Calculations on a free-standing [110] nanowire (d = 0.98 nm) of cubic platinum (Fm3̄m) (14 atoms per repeat, 300 K, current along the wire) with GGA-PBEsol (remark: not checked against measurements) yield a ballistic conductance of 12.9 G₀, a ballistic conductance normalised to cross-sectional area of 1.32 ×10¹⁵ S/m², an area-normalized ballistic conductance relative to bulk of 0.617 and a conductivity normalised by its bulk value at the same constant τ of 0.510.

Calculations on one Mo atom on free-standing monolayer 1H-TaS2 with one S vacancy in the upper face with RPBE on rev-vdW-DF2 geometries (remark: not checked against measurements; a trap on the path costs more to leave; from below, a trap on the path costs more to leave) yield an Ea for penetration of the sheet from above, from the landing site of 2.24 eV and an activation energy for passing through the sheet from below, starting from the landing site of 1.95 eV.

With HISS, we obtain for an O vacancy filled by one H in amorphous In-Ga-Zn oxide, In:Ga:Zn atomic ratio 4:2:3 (mean over sites) (remark: a learned potential made the glass; not checked against measurements; leaves out levels buried in the valence band, so may be too shallow; some of its traps are shallow in r2SCAN, and may ionise in a larger cell) a filled Kohn-Sham defect level relative to the conduction band minimum, charge -1 of -1.31 eV.

With scalar-relativistic r2SCAN, we obtain for an isolated C⁰–S⁰ atom pair (lowest electronic state found, relative to the separate atoms) (remark: not checked against measurements; the basis may hold a barely bound electron too tightly) an interatomic potential at 0.15 Å of 3814.4 eV.

With r2SCAN-D4/SMD//B3LYP-D4 with no outer waters, we obtain for the aqueous conversion of [Cu(C3H6NO2)(H2O)4]⁺ (octahedral, doublet, ligand bound by 1 amine N and 1 carboxyl O) to [Cu(C3H6NO2)(H2O)3]⁺ (square pyramidal, doublet, ligand bound by 1 amine N and 1 carboxyl O) (balanced by liquid water; ligand, in any protonation state: β-alaninate) (remark: not checked against measurements) a ΔG°(25 °C) of -1.0 kJ mol⁻¹.

With HSE06-D3(BJ)//r2SCAN+rVV10 with a CCSD(T) cluster correction, we obtain for the reaction GeCl2(g) + Cl* → GeCl3* (insertion in a surface bond) at a surface Si atom on Cl-covered Si(001)-2×1 (2.36 nm² cell) (remark: not checked against measurements) a barrier height ΔE‡ referenced to the adsorbed reactant state of 1.06 eV, a transition-state energy relative to the separated reactants of 0.68 eV, a ΔE‡_rev of 1.05 eV and an overall energy barrier (largest rise from any state to a subsequent one) of 1.06 eV.

With PBEsol ΔSCF on r2SCAN geometries, we obtain for an O vacancy defect next to F incorporated on the O sublattice in monoclinic gallia (charge +1, on the O site with 3 Ga at 1.84 to 1.94 Å, atom: Ga with 2 O at 1.87 to 1.89 Å, 1 F at 2.05 Å and 1 Ga at 2.49 Å, 1.5 Å from the defect) (remark: such values missed their lab check, which had only other elements) a Ga 2p core-level shift relative to the same site in the perfect crystal of 0.44 eV and a Ga 2p BE shift referenced to the mean over Ga sites in the pristine host of 0.51 eV.

With r²SCAN, we obtain for a Ga atom (bonded to 5 O; 2.60 Å from the defect) at interstitial H (charge +1; as a hydroxyl; nearest metals Ga at 2.3 Å, Zn at 2.5 Å, Zn at 2.6 Å, Ga at 2.6 Å and Zn at 2.8 Å) in amorphous InGaZnO₄ quenched at 270 K/ps (remark: not checked against measurements; a learned potential made the glass; includes a lasting rearrangement of the glass; without the cell's charged background, about 0.2 eV higher per unit of positive charge; with the core hole its sign may differ) an initial-state Ga 1s core-level binding energy shift relative to the Ga average in the defect-free film of -0.22 eV and an initial-state Ga 1s core-level binding energy shift relative to the same atom in the defect-free structure of 0.22 eV.

With r2SCAN+rVV10, we obtain for CH4 adsorbed on bare hexagonal La2O3(0001) (coverage 0.83 per nm², intact) an E_slab+ads − E_slab − E_ads,free of -0.21 eV.

With ωB97M-V//ωB97X-D3(BJ), we obtain for the gas-phase dissociation AlHEt2⁺ → AlEt2⁺ + H (remark: not checked against measurements) a dissociation energy at 0 K of 1.06 eV.

With RPBE//rev-vdW-DF2, we obtain for Mo(C₆H₆)(CO)₃(ads) on Mo(110) (remark: the same calculation in rev-vdW-DF2 missed its lab check on binding energies) an adsorption free energy in the harmonic approximation at 200 °C and 10 Pa of -1.12 eV, an adsorption free energy in the harmonic approximation at 300 °C and 10 Pa of -0.78 eV and an adsorption free energy in the harmonic approximation at 400 °C and 10 Pa of -0.45 eV.

With HSE, we obtain for interstitial Ti in MgO (Fm-3m) (remark: a lower state may be missing; less sure for a partly filled d or f shell; the host's gap may be too narrow; this method missed its lab check) a (2+/3+) triple donor level above the valence band of 4.15 eV, a (2+/3+) triple donor level below the conduction band of 2.39 eV, a (+/2+) double donor level above the valence band of 4.93 eV, a (+/2+) double donor level below the conduction band of 1.61 eV, a (0/+) donor level above the valence band of 6.21 eV and a (0/+) donor level below the conduction band of 0.32 eV.